Computed values

Q: What does GW (G0W0 from r²SCAN) give for B1 Be1 N1 O1 in R3m?
A: The calculated bandgap energy is 7.6 eV.

Task: estimate the r²SCAN result for the (010) surface of YSbO4 in P-1.
Answer: surface energy σ 1.4 J m⁻²

Q: What does r²SCAN give for Li10 Na2 Sb1 Sn3 in P4/mmm?
A: The E_f is -0.4 eV per atom.

Task: estimate the r²SCAN+D4 result for BiAs in R3m.
Answer: E_f 0.0 eV per atom

Q: What does r²SCAN give for a (313) slab of Al4 Ge2 Mn3 in Fdd2?
A: The surface energy σ is 1.1 J m⁻².

Task: estimate the Boltzmann equation in the hybrid HSE06 result for protoenstatite (MgSiO₃).
Answer: wave-like tunneling fraction of κL at room temperature from the Boltzmann transport equation with HSE06 18.09 %, highest-to-lowest directional ratio of lattice thermal conductivity κl at room temperature obtained by solving the BTE with HSE06 2.53, HSE06-BTE phonon thermal conductivity at room temperature, minimised over all directions 2.97 W/(m·K), mean frequency-normalised phonon linewidth at room temperature from HSE06 Boltzmann transport 1.84 % and HSE06 lattice thermal conductivity κ_lat at room temperature, averaged over x, y and z 4.5 W/(m·K)
When MgSiO3 (enstatite, Pbca) is measured, the thermal conductivity is 4.5 W/(m K) (298 K, average of literature measurements, mostly 20-35 C).

Q: What does r²SCAN+rVV10 give for Bi1 La2 O2 in Cmce?
A: The E_f is -3.0 eV per atom.

Q: What does r²SCAN+rVV10 give for the (310) surface of CaSn4Te5 in I4/m?
A: The surface energy σ is 0.3 J m⁻².

Task: estimate the r²SCAN+rVV10 result for K1 Se1 Tl1 in P2₁/m.
Answer: shear modulus G 8 GPa and Young's modulus of elasticity 22 GPa

Q: What does r²SCAN give for Ca3 Cl1 H3 in P4/nmm?
A: The mean atomic volume is 19 A^3/atom.

Q: What does r²SCAN give for a (310) slab of Nb2 Ta13 in P4₂/mnm?
A: The WF is 4.0 eV.

Q: What does r²SCAN+rVV10 give for Cl4 S1 Se1 Sn1 Zn2 in Pmm2?
A: The ρ is 3.67 g/cm³, the decomposition energy (negative if stable) is 43 meV/atom and the atomisation energy per atom is 3.05 eV per atom.

Q: What does r²SCAN give for O5 P1 V2 in I4₁/amd?
A: The K0 is 178 GPa.

Q: What does Boltzmann equation in PET-MAD, on a structure that the potential relaxed and DFT didn't give for Be1 Li2 O4 Ti1 in I4̄2m (temperature: 300)?
A: The MLIP-BTE fraction of phonon thermal conductivity arising from intermode tunneling at room temperature is 1.10 %, the 4ph share of the total scattering rate of heat-carrying phonons at room temperature (phonon BTE with an ML potential) is 3.6 %, the mean free path above which phonons carry half of the heat at room temperature (Boltzmann transport, machine-learned potential) is 47.5 nm, the phonon thermal conductivity along a at room temperature from the BTE with MLIP force constants is 32.69 W/(m·K), the lattice thermal conductivity κb at room temperature from BTE calculations with an ML potential is 32.69 W/(m·K) and the lattice thermal conductivity κL in the c direction at room temperature from the phonon BTE with a machine learning interatomic potential is 18.89 W/(m·K).

Task: estimate the r²SCAN+U result for BaBiFeTiO6 in Pmc21.
Answer: calculated minimum direct band gap 2.62 eV and calculated Eg (with SOC) 2.49 eV

Task: estimate the derived from displacements and Berry phases for the dielectric response (r²SCAN+U) result for Cr4 Ge1 O18 Ti5 in P1̄.
Answer: lowest polar phonon frequency 128 cm⁻¹

Task: estimate the strained cells' stresses (r²SCAN+rVV10) result for As2 Cd1 in P4₁2₁2 (temperature: 300, bands: hse06, carriers: holes, doping: 19).
Answer: longitudinal modulus M passed to AMSET 82 GPa

Q: What does first-order quasi-harmonic phonons in HSE06 (with r²SCAN's k-mesh correction) give for B1 Ni1 Ti1 in Cmcm?
A: The HSE06 equilibrium volume at room temperature with phonon contributions is 10.43 A^3/atom and the fraction of the positive contribution to thermal expansion canceled by modes with negative Grüneisen parameters at room temperature (HSE06) is 0.00 %.

Task: estimate the the Boltzmann equation for a metal (r²SCAN, scaled by Ziman's formula, with PBEsol's spin-orbit correction) result for Hf1 Li2 Mg1 N8 Y2 Zr3 in P3m1 (spin-orbit: if heavy).
Answer: electrical resistivity due to phonon scattering at 77 K in the Ziman approximation, using r2SCAN with any correction for spin-orbit interaction 2.12 uOhm cm

Q: What does HSE give for La6 O12 Rh1 in R3̄?
A: The calculated bandgap energy is 1.5 eV.

Task: estimate the r²SCAN result for a (112) slab of Al4 Cu1 Zr1 in I4/mmm.
Answer: WF 4.2 eV

Q: What does strained cells' levels (r²SCAN, without spin-orbit coupling) give for Cs2 Ir1 Na1 Pd3 Te6 in R3̄m (temperature: 300, bands: hse06, carriers: holes, doping: 19)?
A: The hole deformation potential Ξh is 1.3 eV.

Task: estimate the r²SCAN+rVV10 result for As2 F16 Mg1 Xe2 in Pbam.
Answer: calculated bandgap energy 3.9 eV

Task: estimate the r²SCAN+rVV10 result for a (101̄0) slab of Mg1 Te1 in P6₄22 (remark: perhaps lowered by a distortion).
Answer: surface energy σ 0.4 J m⁻²

Q: What does r²SCAN+U give for the (11-26) surface of NiZr(BO3)2 in R-3?
A: The surface energy σ is 1.1 J m⁻².

Task: estimate the optB86b-vdW result for F4 Si1 in I4/mmm.
Answer: ρ 3.13 g/cm³ and decomposition energy (negative if stable) 167 meV/atom
Experiment gives F4 Si1 (I-43m) a density of 2.18 g/cm³.

Task: estimate the Boltzmann transport at a constant relaxation time (r²SCAN's bands fitted to HSE06's, with spin-orbit coupling) result for Ca2 Ge1 La1 N1 in P4/mbm (temperature: 300, bands: hse06, doping: 20).
Answer: CRTA Seebeck coefficient α at an n-type carrier density of 10²⁰ cm⁻³ and 300 K -66 μV K⁻¹, electron conductivity effective mass m*c (n = 10²⁰ cm⁻³, T = 300 K) 0.25 m_0, Fermi surface complexity factor at room temperature for an electron concentration of 10²⁰ cm⁻³ 2.8, constant-relaxation-time thermoelectric power for 10²⁰ holes/cm³ at room temperature 74 μV K⁻¹, hole conductivity effective mass m*c (p = 10²⁰ cm⁻³, T = 300 K) 0.20 m_0 and p-type Fermi surface complexity factor Nv*K* at 10²⁰ cm⁻³ and 300 K 4.6

Q: What does r²SCAN+rVV10 give for Al1 As4 Li1 Si3 in Pmc2₁ (temperature: 300)?
A: The lattice thermal conductivity along the c axis at room temperature (BTE, r2SCAN) is 1.02 W/(m·K).

Task: estimate the r²SCAN result for a (103) slab of B4 Mo1 Ti1 in Immm.
Answer: surface energy σ 2.5 J m⁻²

Task: estimate the Boltzmann equation in r²SCAN result for Mo2 Na1 Se6 V1 in P6₃/mcm (temperature: 300).
Answer: avg. lattice thermal conductivity (LTC) at room temperature with the r2SCAN meta-GGA 6.6 W/(m·K), κ_lat along the lowest-conductivity axis (T = 300 K, BTE, r²SCAN) 0.47 W/(m·K), κL,max/κL,min at room temperature (r2SCAN, BTE) 20.37, average frequency-normalised phonon linewidth at room temperature (Boltzmann transport, r2SCAN) 1.21 % and off-diagonal share of the lattice thermal conductivity at room temperature from r2SCAN Boltzmann transport 2.20 %

Q: What does r²SCAN give for Ge1 Ru4 Sn1 Ta1 Y1 in P4/mmm?
A: The shear modulus G is 106 GPa and the Young's modulus of elasticity is 271 GPa.

Task: estimate the r²SCAN result for B2 C1 Mg1 in Cmcm.
Answer: net magnetic moment μ 0.0 μB/atom